Simulation summary

With r2SCAN, we obtain for CuSeO4(0 0 1) surface [P2_1/m] (top layer O (out of SeO), then Se (out of SeO) and 2 O, from the bulk band edges) an electron affinity χ of 7.76 eV.
Calculations on Ta on Lu's site in M'-LuTaO4 [P2/c] (in the growth that favours it most) with r²SCAN with HSE06 band edges yield an energy of formation for net charge +2 with the electron chemical potential at the VBM of -7.08 eV, an energy of formation for net charge +1 with the electron chemical potential at the VBM of -3.00 eV, an energy of formation for net charge 0 with the electron chemical potential at the VBM of 1.86 eV, an energy of formation for net charge -1 with the electron chemical potential at the VBM of 6.85 eV, an energy of formation for net charge -2 with the electron chemical potential at the VBM of 11.98 eV and an energy of formation for net charge -3 with the electron chemical potential at the VBM of 17.53 eV.